With DFT (r2SCAN), we obtain for tetragonal Li2CuSi2 in #141 an incompressibility of 68 GPa.
Calculations on the (113) surface of Zr2OsPtSb2 in P-4m2 with DFT (PBEsol) yield a surface formation energy of 1.87 J/m^2.
Calculations on the (131) surface of BaGa2SnO6 in C2/m with DFT (r2SCAN) yield a surface formation energy of 0.79 J/m^2.
Calculations on a (151)-oriented orthorhombic Sc2MoB5 surface in #63 with DFT (r2SCAN) yield a work function Φ of 4.02 eV.
With DFT (r2SCAN), we obtain for AgGaSn2P4 in I-4 (temperature: 300, grain: 50) a lattice contribution to the thermal conductivity at 300 K, maximized over direction (Boltzmann equation, r2SCAN functional) of 14.88 W m-1 K-1, a r2SCAN-BTE orientationally averaged lattice thermal conductivity at 300 K in the isotopically pure limit of 15.05 W m-1 K-1, a Γ_4ph/Γ_total of heat-carrying phonons at 300 K (r2SCAN, BTE) of 13.0 %, a thermal-conductivity-weighted median phonon mean free path at 300 K from r2SCAN BTE calculations of 266.8 nm, a κ_lat along the a axis at 300 K from the phonon Boltzmann equation in r2SCAN of 14.88 W m-1 K-1 and a phonon thermal conductivity along b at 300 K from r²SCAN Boltzmann transport calculations of 14.88 W m-1 K-1.
Calculations on a (110)-oriented tetragonal Zn2TiGeN4 surface in #82 with DFT (r2SCAN) yield a surface formation energy of 1.85 J/m^2.
Calculations on tetragonal HgBr2 in #139 with HSE06+D3 (remark: relaxed again to a volume 12% smaller than its try's) yield a highest Γ-point phonon frequency without LO–TO splitting (HSE06) of 273 cm^-1, a HSE06 intensity of the strongest IR band as a share of the total IR intensity of 83 %, a HSE06 IIR of the most intense line of 84 km/mol per formula unit, a total IR intensity per unit volume (HSE06) of 0.87 km/mol per Å³ and a position of the strongest IR peak (HSE06) of 273 cm^-1.
Calculations on triclinic Sn7Te2Cl10 in #1 with hybrid DFT (HSE06) yield a computed lowest direct bandgap of 2.08 eV.
With DFT (r2SCAN), we obtain for ZnO a κ_lat along the a axis at 300 K from the phonon Boltzmann equation in r2SCAN of 46.45 W m-1 K-1, a phonon thermal conductivity along b at 300 K from r²SCAN Boltzmann transport calculations of 46.45 W m-1 K-1, a lattice thermal conductivity along the c axis at 300 K (BTE, r2SCAN) of 52.90 W m-1 K-1, a thermal-conductivity-weighted median phonon mean free path at 300 K from r2SCAN BTE calculations of 120.0 nm, a r2SCAN-BTE orientationally averaged lattice thermal conductivity at 300 K in the isotopically pure limit of 53.85 W m-1 K-1 and a Γ_4ph/Γ_total of heat-carrying phonons at 300 K (r2SCAN, BTE) of 14.5 %. When ZnO (P63mc) is measured, the thermal conductivity is 60 W/(m K) (wurtzite, in the basal plane) and the thermal conductivity is 54 W/(m K) (single crystal, along c, 300 K).
Calculations on monoclinic SrNb2Si4O14 in #7 with hybrid DFT (HSE06) yield a computed lowest direct bandgap of 5.40 eV.
With DFT (r2SCAN), we obtain for a (111)-oriented monoclinic Nb3O7F surface in #8 a surface formation energy of 0.73 J/m^2.
With G0W0 with spin-orbit coupling, we obtain for rhombohedral ScSbO3 in #148 a computed band-gap energy of 5.54 eV.
With hybrid DFT (HSE06), we obtain for tetragonal ordered BeGe0.5Si0.5N2 in #82 (temperature: 300) a component of the lattice thermal conductivity tensor along c at 300 K (DFT-HSE06, BTE) of 113.39 W m-1 K-1.
Calculations on triclinic Ir4Ge3As2Se3 in #1 with r2SCAN+rVV10 yield a cell volume per atom of 17.8 A^3/atom.
Calculations on orthorhombic K4LiMgTaNiAs4 in #23 with DFT (r2SCAN) yield a cell volume per atom of 24.5 A^3/atom.
Calculations on a (104)-oriented orthorhombic In16O17 surface in #38 with DFT (r2SCAN) yield a surface formation energy of 0.69 J/m^2.